DFT-PBEsol predicts that a single Cu adatom at an Sn-substituted B-type step of Cu(111), with every second edge atom replaced by Sn (remark: the same calculation in r2SCAN+rVV10 missed its lab check on barriers; the adatom is metastable, as it's lower once it enters or rearranges the surface; the added element's arrangement is assumed) has a terrace hopping barrier, upper terrace of 0.075 eV, a diffusion barrier for hopping along the lower step edge of 0.378 eV, an interlayer hopping barrier Ea, upper step edge → lower terrace of 0.644 eV, an Ehrlich-Schwoebel (ES) barrier, hopping mechanism, as descent saddle minus terrace saddle of 0.621 eV, a push-out barrier for step descent, from the upper edge of 0.066 eV and an ESB for descent by exchange (descent transition state relative to terrace transition state) of 0.043 eV. DFT-PBEsol predicts that a single Ir adatom at a type-A step edge (square microfacet) of Ru(0001) (remark: the same calculation in r2SCAN+rVV10 missed its lab check on barriers) has a terrace hopping barrier, upper terrace of 0.659 eV, a diffusion barrier for hopping along the lower step edge of 1.258 eV, an interlayer hopping barrier Ea, upper step edge → lower terrace of 0.975 eV, an Ehrlich-Schwoebel (ES) barrier, hopping mechanism, as descent saddle minus terrace saddle of 0.322 eV, a push-out barrier for step descent, from the upper edge of 0.568 eV and an ESB for descent by exchange (descent transition state relative to terrace transition state) of -0.085 eV. RPBE predicts that a single Ir adatom at an Ru-substituted A-type step of Ir(111), with every second edge atom replaced by Ru (remark: the same calculation in r2SCAN+rVV10 missed its lab check on barriers; the added element's arrangement is assumed) has a terrace hopping barrier, upper terrace of 0.494 eV, a diffusion barrier for hopping along the lower step edge of 1.171 eV, an interlayer hopping barrier Ea, upper step edge → lower terrace of 0.431 eV, an Ehrlich-Schwoebel (ES) barrier, hopping mechanism, as descent saddle minus terrace saddle of -0.383 eV, a push-out barrier for step descent, from the upper edge of 0.335 eV and an ESB for descent by exchange (descent transition state relative to terrace transition state) of -0.479 eV. r²SCAN+rVV10 gives a single Ta adatom at a type-A step edge (square microfacet) of Co(0001) (remark: this method missed its lab check on barriers) a terrace hopping barrier, upper terrace of 0.252 eV, a diffusion barrier for hopping along the lower step edge of 0.267 eV, an interlayer hopping barrier Ea, upper step edge → lower terrace of 1.226 eV, an Ehrlich-Schwoebel (ES) barrier, hopping mechanism, as descent saddle minus terrace saddle of 1.400 eV, a push-out barrier for step descent, from the upper edge of 0.188 eV and an ESB for descent by exchange (descent transition state relative to terrace transition state) of 0.361 eV. RPBE predicts that a single Pt adatom at a close-packed step of Mo(110) (remark: the same calculation in r2SCAN+rVV10 missed its lab check on barriers) has a terrace hopping barrier, upper terrace of 0.528 eV, a diffusion barrier for hopping along the lower step edge of 0.386 eV, an interlayer hopping barrier Ea, upper step edge → lower terrace of 0.565 eV, an Ehrlich-Schwoebel (ES) barrier, hopping mechanism, as descent saddle minus terrace saddle of 0.151 eV, a push-out barrier for step descent, from the upper edge of 0.891 eV and an ESB for descent by exchange (descent transition state relative to terrace transition state) of 0.477 eV. DFT-PBEsol predicts that a single Ru adatom at a type-A step edge (square microfacet) of Pt(111) (remark: the same calculation in r2SCAN+rVV10 missed its lab check on barriers; the adatom is metastable, as it's lower once it enters or rearranges the surface) has a terrace hopping barrier, upper terrace of 0.193 eV, a diffusion barrier for hopping along the lower step edge of 1.020 eV, an interlayer hopping barrier Ea, upper step edge → lower terrace of 0.640 eV, an Ehrlich-Schwoebel (ES) barrier, hopping mechanism, as descent saddle minus terrace saddle of 0.190 eV, a push-out barrier for step descent, from the upper edge of 0.141 eV and an ESB for descent by exchange (descent transition state relative to terrace transition state) of -0.309 eV. RPBE predicts that a single Pd adatom at a close-packed step of W(110) (remark: the same calculation in r2SCAN+rVV10 missed its lab check on barriers) has a terrace hopping barrier, upper terrace of 0.443 eV, a diffusion barrier for hopping along the lower step edge of 0.281 eV, an interlayer hopping barrier Ea, upper step edge → lower terrace of 0.620 eV and an Ehrlich-Schwoebel (ES) barrier, hopping mechanism, as descent saddle minus terrace saddle of 0.289 eV. r²SCAN+rVV10 gives a single Rh adatom at an Ag-substituted B-type step of Rh(111), with every second edge atom replaced by Ag (remark: this method missed its lab check on barriers; the adatom is metastable, as it's lower once it enters or rearranges the surface; the slab's magnetism may be an artefact; the added element's arrangement is assumed) a terrace hopping barrier, upper terrace of 0.250 eV, a diffusion barrier for hopping along the lower step edge of 0.666 eV, an interlayer hopping barrier Ea, upper step edge → lower terrace of 1.293 eV, an Ehrlich-Schwoebel (ES) barrier, hopping mechanism, as descent saddle minus terrace saddle of 1.019 eV, a push-out barrier for step descent, from the upper edge of 0.219 eV and an ESB for descent by exchange (descent transition state relative to terrace transition state) of -0.055 eV.